## NaTaO3 [R3c]
DFT (r2SCAN) results
VRH shear modulus G: 80.64 GPa
modulus of elasticity (Hill average): 203.8 GPa
stiffness matrix element C11: 273.1 GPa
stiffness matrix element C12: 75.86 GPa
stiffness matrix element C13: 88.90 GPa
stiffness matrix element C33: 240.9 GPa

## monoclinic CaC2-II
DFT (LDA) results
ΔE_f: 0.09 eV atom⁻¹
observed: CaC2 (C11, I4/mmm): formation enthalpy = -0.207 eV/atom (298 K)

## HgZnMgTe3 [Imm2], (001) in-plane biaxial strain of +2%
AM05 results
electron effective mass m*: 0.07 m_e

## Rh3W [P63/mmc]
DFT-PBEsol results
average DOS within approximately ±0.2 eV of the Fermi level: 0.772 states/eV per atom

## VSiCSn [R3m]
rev-vdW-DF2 results
magnetization M: 0.53 μB/atom

## PbSrPt2O6 [P-6m2], on the lattice of BaSrPt2O6
DFT-PBEsol results
calculated bandgap energy: 0.92 eV

## SnNa2CSiO7 [P21/m]
DFT-PBEsol results
volume: 13.3 Å³ per atom

## ZnPb3O4 [P4mm], -0.5% uniaxial strain along [100]
PBE+D3(BJ) results
ε(0): 16.0